Computed values

(10-10)-oriented Sn2CuCo surface (space group P-3m1), film thickness 10.3 Å / PBEsol / surface formation energy 1.2 J/m2
(11-20)-oriented rhombohedral As surface, film thickness 9.5 Å / vdW-DF2 (remark: doubtful: it includes the strain energy of another functional's geometry) / surface formation energy 0.6 J/m2
(10-10)-oriented hexagonal InN surface, film thickness 9.2 Å / PBEsol / surface formation energy 1.3 J/m2
(11-20)-oriented AuPt surface (space group P-6m2), film thickness 12.5 Å / PET-OMAD-S (machine-learned potential) / surface formation energy 1.5 J/m2
(100)-oriented SnGeO4 surface (space group P-421m), film thickness 7.0 Å / SevenNet-l3i5+D3(BJ) (machine-learned potential) / surface formation energy 1.2 J/m2
(11-20)-oriented Sn2SSe surface (space group R-3m), film thickness 8.3 Å / LAK (remark: doubtful: it includes the strain energy of another functional's geometry) / surface formation energy -0.1 J/m2
InGaBAs3 (space group P3m1), (11-20) surface, 3.9 Å film / r2SCAN (remark: doubtful: it includes the strain energy of another functional's geometry) / surface formation energy 0.3 J/m2
(111)-oriented α-Cr surface, film thickness 11.4 Å / PBEsol / surface formation energy 3.9 J/m2 [observed: Cr (bcc, Im-3m): mean surface energy = 2.2 J/m²]
(110)-oriented Co4Fe surface (space group I4/mmm), film thickness 6.9 Å / MACE-MPA-0 (machine-learned potential) / surface formation energy 2.4 J/m2
(001)-oriented Sc4YN5 surface (space group I4/m), film thickness 6.8 Å / LDA (remark: doubtful: it includes the strain energy of another functional's geometry) / surface formation energy 1.4 J/m2
(010)-oriented LuLa3O6 surface (space group Cm), film thickness 7.7 Å / LDA / surface formation energy 1.2 J/m2
(010)-oriented ZnPd2 surface (space group Pnma), film thickness 8.4 Å / revPBE (remark: doubtful: it includes the strain energy of another functional's geometry) / surface formation energy 1.2 J/m2
(11-20)-oriented AlGaInAs3 surface (space group P3m1), film thickness 8.3 Å / PBE / surface formation energy 0.5 J/m2
(0001)-oriented α-quartz SiO2 surface, film thickness 9.1 Å / r2SCAN / surface formation energy 2.6 J/m2 [observed: SiO2 (quartz, P3121): mean surface energy = 0.78 J/m² (powder)]
GaPO4 (space group I-4), (100) surface, 7.5 Å film / MS2 (remark: doubtful: it includes the strain energy of another functional's geometry) / surface formation energy 0.9 J/m2
(111)-oriented CaCl2 surface (space group Fm-3m), film thickness 7.6 Å / PET-MAD-S 1.6+D3(BJ) (machine-learned potential) / surface formation energy 0.3 J/m2
rutile SnO2 (space group P42/mnm), (100) surface, 11.9 Å film / LDA (remark: doubtful: it includes the strain energy of another functional's geometry) / surface formation energy 1.6 J/m2
rhombohedral Bi (space group R-3m), (0001) surface, 3.8 Å film / LDA / surface formation energy 0.3 J/m2 [observed: Bi (phase not stated): mean surface energy = 0.55 J/m² (523 K)]
(100)-oriented Ru2PAs surface (space group Pmn21), film thickness 6.4 Å / PBE (remark: doubtful: it includes the strain energy of another functional's geometry) / surface formation energy 1.5 J/m2
(100)-oriented AuKS surface (space group Cmcm), film thickness 15.7 Å / PET-OMAD-S (machine-learned potential) / surface formation energy 0.2 J/m2
(100)-oriented LaSbTe surface (space group P4/nmm), film thickness 4.4 Å / PBE / surface formation energy 0.5 J/m2
(100)-oriented SnCuAg2 surface (space group P21/m), film thickness 9.8 Å / PBE (remark: doubtful: it includes the strain energy of another functional's geometry) / surface formation energy 0.7 J/m2
(110)-oriented chalcopyrite MgGeP2 surface, film thickness 6.2 Å / PBE / surface formation energy 0.7 J/m2
(100)-oriented marcasite-type RuSb2 surface (space group Pnnm), film thickness 15.0 Å / revPBE (remark: doubtful: it includes the strain energy of another functional's geometry) / surface formation energy 1.5 J/m2
(110)-oriented AgTi surface (space group P4/nmm), film thickness 8.0 Å / LDA / surface formation energy 2.0 J/m2
(11-20)-oriented SnCdAs2 surface (space group R-3m), film thickness 4.0 Å / PBEsol / surface formation energy 0.4 J/m2
(100)-oriented Au2SrAs2 surface (space group P4/nmm), film thickness 6.8 Å / revPBE+D3(BJ) (remark: doubtful: it includes the strain energy of another functional's geometry) / surface formation energy 1.0 J/m2
TiVO4 (space group Cmmm), (100) surface, 6.4 Å film / PET-OMat-S (machine-learned potential) / surface formation energy 0.2 J/m2
(11-20)-oriented BaSi2 surface (space group P6/mmm), film thickness 16.4 Å / PET-MAD-S 1.6 (machine-learned potential) / surface formation energy 0.4 J/m2
HfZrTi2N4 (space group I4/mmm), (100) surface, 11.0 Å film / PBEsol / surface formation energy 1.5 J/m2
(010)-oriented FeCuSrO3 surface (space group Amm2), film thickness 3.9 Å / PBEsol / surface formation energy 0.8 J/m2
(11-20)-oriented ScKO2 surface (space group R-3m), film thickness 9.6 Å / PBE (remark: doubtful: it includes the strain energy of another functional's geometry) / surface formation energy 0.9 J/m2